Computed values

Formula  Case  Method  Remark  Log10 of the reaction probability per collision from the gas (300 °C, if the layer doesn't block it)
elementary step N₂H₄* → NH₂NH* + H* on O-covered Ru(0001) with 5.9 preadsorbed O atoms per nm²  1.02 nm² cell  harmonic transition-state theory on rev-vdW-DF2  this method missed its lab check on clean surfaces' barriers; any barrier to entering the layer is left out  0.0
*CH₃CH₂I → *CH₃CHI + *H on CH₂CHCHCH₂*-precovered Mo(110), 1.8 CH₂CHCHCH₂* nm⁻²  1.12 nm² cell  harmonic transition-state theory on r²SCAN+rVV10//rev-vdW-DF2  the same calculation in rev-vdW-DF2 missed its lab check on clean surfaces' barriers; the layer has a lower arrangement that the search missed; any barrier to entering the layer is left out; only an estimate, as no saddle converged; may be too fast, as any rise to the separated fragments isn't counted; a reactant or product has no intact minimum; further bonds break past the saddle  0.0
the reaction Ir(hfac)(CO)2* → Ir(CO)2* + hfac* on Ir(111) precovered with 5.6 CO per nm²  1.61 nm² cell, hfac: hexafluoroacetylacetonate  harmonic transition-state theory on RPBE//rev-vdW-DF2  DFT didn't follow the whole path; may be too fast, as any rise to the separated fragments isn't counted  -34.5